r2SCAN gives the (310) face of cubic GaSc$_3$C in Pm$\bar{3}$m a work function of 3.12 eV.
r2SCAN predicts that the (10$\bar{1}$0) face of hexagonal Os$_3$Sc$_3$Ge$_2$Si in P$\bar{6}$2m has a work function of 4.08 eV.